CuZn3InS5 in No. 1, Mg(Zn) defect (site 6 of 6), 1 in every 12 substituted by HSE06 → theoretical width of the largest electronic gap close to EF 2.217 eV, theoretical ε(lowest unoccupied) − ε(highest occupied) 2.217 eV
RbScGeBr6 in P312, (11-20) surface, 7.0 Å film by PBEsol → γ_surf 0.12 J/m²
HfNb2TiO8 in No. 35, (010)-oriented surface, 10.1 Å slab by PBEsol (remark: doubtful: the cells may differ in a second way, such as a distortion that only some of them made, so their differences needn't come from the stated change) → γ_surf 0.84 J/m²
RuCuAl3 in No. 107, neutral V(Cu) defect, 25 atoms per supercell, pure elements as reference by MS-B86bl (remark: doubtful: it includes the strain energy of another functional's geometry) → ΔEf 0.84 eV